Task: estimate the vdW-DF-cx result for orthorhombic ZrAsTe [#71].
Answer: net magnetic moment 0.00 μB per atom

Task: estimate the r²SCAN result for orthorhombic Ca3Pd4P4 [#47].
Answer: net magnetic moment 0.00 μB per atom

Q: What does r²SCAN+rVV10 give for trigonal Ca5Bi2Te2S6 [#164]?
A: The net magnetic moment is 0.00 μB per atom.

Task: estimate the r²SCAN+rVV10 result for monoclinic Mg2CdTe3 [#9].
Answer: net magnetic moment 0.00 μB per atom

Q: What does r²SCAN give for orthorhombic LiSb3O4Cl2 [#38]?
A: The net magnetic moment is 0.00 μB per atom.

Q: What does r²SCAN give for Rb3BS3 [P21/c]?
A: The net magnetic moment is 0.00 μB per atom.

Q: What does r²SCAN+U give for orthorhombic BiCrO3?
A: The net magnetic moment is 0.00 μB per atom.
Experimentally, BiCrO3 (C2/c) has a saturation moment per atom of 0.01 μB (in a saturating field, approximate weak net moment of antiferromagnet, below 120 K).

Task: estimate the rev-vdW-DF2 result for rhombohedral BiSbTe3 [#160].
Answer: net magnetic moment 0.00 μB per atom

Q: What does r²SCAN give for orthorhombic V2IrB2 [#58]?
A: The net magnetic moment is 0.00 μB per atom.

Task: estimate the r²SCAN+rVV10 result for NaInO2 [R-3m].
Answer: net magnetic moment 0.00 μB per atom

Task: estimate the r²SCAN result for cubic BaSrYBiO6 [#216].
Answer: net magnetic moment 0.00 μB per atom

Q: What does rev-vdW-DF2 give for rock-salt PbSe?
A: The net magnetic moment is 0.00 μB per atom.